DFT results

DFT-HSE06 predicts that Sr3LaZnRuO8 in Amm2 has a calculated least direct gap of 2.59 eV and a calculated band gap with spin-orbit coupling of 2.56 eV.